{"compound": "K0.5Ag0.5NbO3/LaAlO3 on NdGaO3(001)", "method": "a dielectric-dependent hybrid + spin-orbit coupling", "valence band offset (K₀.₅Ag₀.₅NbO₃ relative to LaAlO₃) [eV]": 0.613, "calculated E_g(K₀.₅Ag₀.₅NbO₃) [eV]": 2.433, "calculated E_g(LaAlO₃) [eV]": 5.436}
{"compound": "LaAlO3/BiAlO3 on NdGaO3(001)", "method": "a dielectric-dependent hybrid + spin-orbit coupling", "valence band offset (LaAlO₃ relative to BiAlO₃) [eV]": -0.524, "calculated E_g(LaAlO₃) [eV]": 5.436, "calculated E_g(BiAlO₃) [eV]": 2.878}
{"compound": "Ba₀.₅Sr₀.₅TiO₃/NaTa₀.₅Nb₀.₅O₃ heterojunction grown on NdGaO₃(001)", "method": "a dielectric-dependent hybrid + spin-orbit coupling", "valence band offset (Ba₀.₅Sr₀.₅TiO₃ relative to NaTa₀.₅Nb₀.₅O₃) [eV]": 0.607, "calculated E_g(Ba₀.₅Sr₀.₅TiO₃) [eV]": 3.298, "calculated E_g(NaTa₀.₅Nb₀.₅O₃) [eV]": 3.965}
{"compound": "β-Ga₂O₃/β-AlGaO₃ heterojunction grown on β-Al₁.₂₅In₀.₂₅Ga₀.₅O₃(001)", "method": "a dielectric-dependent hybrid + spin-orbit coupling", "remark": "this method failed a lab check: barrier for holes", "valence band offset (β-Ga₂O₃ relative to β-AlGaO₃) [eV]": 0.095}
{"compound": "InAsP (P fraction 0.25)/CdSSe (Se fraction 0.875) heterojunction grown on GaSb(110)", "method": "HSE06 + spin-orbit coupling", "valence band offset (InAs₀.₇₅P₀.₂₅ relative to CdS₀.₁₂₅Se₀.₈₇₅) [eV]": 0.792, "calculated E_g(InAs₀.₇₅P₀.₂₅) [eV]": 0.391, "calculated E_g(CdS₀.₁₂₅Se₀.₈₇₅) [eV]": 1.422}
{"compound": "Sr₀.₅Pb₀.₅Ti₀.₇₅Ge₀.₂₅O₃/YInO₃ heterojunction grown on SrTiO₃(001)", "method": "a dielectric-dependent hybrid + spin-orbit coupling", "valence band offset (Sr₀.₅Pb₀.₅Ti₀.₇₅Ge₀.₂₅O₃ relative to YInO₃) [eV]": 0.707, "calculated E_g(Sr₀.₅Pb₀.₅Ti₀.₇₅Ge₀.₂₅O₃) [eV]": 2.709, "calculated E_g(YInO₃) [eV]": 4.898}
{"compound": "KNbO₃/KTa₀.₇₅Nb₀.₂₅O₃ heterojunction grown on La₀.₅Bi₀.₅Sc₀.₇₅In₀.₂₅O₃(001)", "method": "a dielectric-dependent hybrid + spin-orbit coupling", "valence band offset (KNbO₃ relative to KTa₀.₇₅Nb₀.₂₅O₃) [eV]": 0.138, "calculated E_g(KNbO₃) [eV]": 2.777, "calculated E_g(KTa₀.₇₅Nb₀.₂₅O₃) [eV]": 3.308}
{"compound": "CdMgS (Cd fraction 0.1875)/Ge heterojunction grown on Ge(110)", "method": "HSE06 + spin-orbit coupling", "valence band offset (Cd₀.₁₈₇₅Mg₀.₈₁₂₅S relative to Ge) [eV]": -2.876, "calculated E_g(Cd₀.₁₈₇₅Mg₀.₈₁₂₅S) [eV]": 3.899, "calculated E_g(Ge) [eV]": 0.716}
{"compound": "AlGaN (Al fraction 0.8125)/AlGaN (Al fraction 0.5) heterojunction grown on GaN(0001)", "method": "HSE06 + spin-orbit coupling", "remark": "this method failed a lab check: barrier for holes", "valence band offset (Al₀.₈₁₂₅Ga₀.₁₈₇₅N relative to Al₀.₅Ga₀.₅N) [eV]": -0.134}
{"compound": "La₀.₅Bi₀.₅Al₀.₅Sc₀.₅O₃/BiScO₃ heterojunction grown on BiScO₃(001)", "method": "a dielectric-dependent hybrid + spin-orbit coupling", "valence band offset (La₀.₅Bi₀.₅Al₀.₅Sc₀.₅O₃ relative to BiScO₃) [eV]": -0.406, "calculated E_g(La₀.₅Bi₀.₅Al₀.₅Sc₀.₅O₃) [eV]": 3.984, "calculated E_g(BiScO₃) [eV]": 3.488}
{"compound": "KTaO₃/K₀.₅Na₀.₅TaO₃ heterojunction grown on PbTiO₃(001)", "method": "a dielectric-dependent hybrid + spin-orbit coupling", "valence band offset (KTaO₃ relative to K₀.₅Na₀.₅TaO₃) [eV]": -0.011, "calculated E_g(KTaO₃) [eV]": 3.826, "calculated E_g(K₀.₅Na₀.₅TaO₃) [eV]": 3.955}
{"compound": "β-AlIn0.25Ga0.75O3/β-Al0.5In0.25Ga1.25O3 on β-Al0.5In0.25Ga1.25O3(−201)", "method": "a dielectric-dependent hybrid + spin-orbit coupling", "remark": "this method failed a lab check: barrier for holes", "valence band offset (β-AlIn₀.₂₅Ga₀.₇₅O₃ relative to β-Al₀.₅In₀.₂₅Ga₁.₂₅O₃) [eV]": -0.206}